Calculated properties

polar orthorhombic (Pca21) HfO2 with Y on 6.25% of the cation sites and compensating vacancies on 1.56% of the O sites ((111) film at -2% biaxial strain, one quasi-random Hf30Y2O63 cell) was studied in r²SCAN+rVV10, where its mean polar shift of the anions from ideal fluorite positions equals 0.280 angstrom.
Sc-doped polar orthorhombic Hf₀.₂₅Zr₀.₇₅O₂ (Pca2₁) with Sc on 6.25% of cation sites and charge-compensating vacancies on 1.56% of O sites (stress-free, one quasi-random Zr23Hf7Sc2O63 cell) was studied in r²SCAN+rVV10, where its mean polar shift of the anions from ideal fluorite positions equals 0.272 angstrom.